4H-SiC(000-1) with one H per top C atom, after an uptake of 6.1 HF nm⁻², 0.98 nm² slab cell / r²SCAN+rVV10 (remark: a rebuilt layer, which a real surface needn't reach; on the hexagonally stacked one of this polytype's two terraces) / mean net atomic charge (Bader) of added F with 1 Si neighbors -0.87 e / mean F-Si bond distance for added F coordinated to 1 Si 1.580 Å